First-principles data

## a free-standing (011) film of 8 cation layers cut from polar orthorhombic (Pca21) HfO2, polar axis c, with 1 × (O replaced by 2 Cl) on each face per 37 Å² cell
r²SCAN+rVV10 results
remark: not checked against measurements; it may have no barrier to the lower form; only metastable
mean bond length of Cl bound to 1 cation (at the polarization's negative face): 2.35 Å
mean Bader charge of Cl bound to 1 cation (at the polarization's negative face): -0.63 e
mean bond length of Cl bound to 2 cations (at the polarization's negative face): 2.69 Å
mean Bader charge of Cl bound to 2 cations (at the polarization's negative face): -0.69 e
mean bond length of O bound to 3 cations (at the polarization's negative face): 2.08 Å
mean Bader charge of O bound to 3 cations (at the polarization's negative face): -1.28 e